DFT results

We ran r²SCAN on K₂PO₃F [Pnma] ([100] axis strained uniaxially by +1.2%) and found that its CBM effective mass is 0.53 m0.
We ran GFN1-xTB (tight binding) on WSeS [P6̄m2] (+2.4% biaxial strain parallel to (0001)) (remark: doubtful: the result may have an error that comes from the set-up or the analysis) and found that its CBM effective mass is 0.64 m0.
We ran PBE+D3(BJ) on In₆TeSe₂S₃ [Cm] ([100] axis strained uniaxially by -3.6%) and found that its CBM effective mass is 0.11 m0.
We ran optB88-vdW on HfGe₂TiO₈ [Pmm2] (uniaxial strain ∥ [010]: +3%, transverse dimensions constant) and found that its CBM effective mass is 0.38 m0.